Calculated properties

[r2SCAN+rVV10] rhombohedral Co3AuSb12 (cobalt gold antimonide) in R-3: volume = 24.3 Å³/atom
[r2SCAN+U+rVV10] trigonal CsCuMn2I8 (cesium copper manganese iodide) in P-3: electrons per atom (filled shells, I 5p) = 5.4, band centre from the Fermi level (filled shells, I 5p) = -1.79 eV
[r2SCAN+rVV10] monoclinic Rb3Pb2NpSe6 (rubidium lead neptunium selenide) in C2/m: states at the Fermi level = 0.31 per eV per atom
[r²SCAN] cubic Nb-W-Fe compound NbWFe4 in F-43m: mean Bader charge (Nb) = 1.04 e, mean Bader charge (W) = -0.07 e, mean Bader charge (Fe) = -0.24 e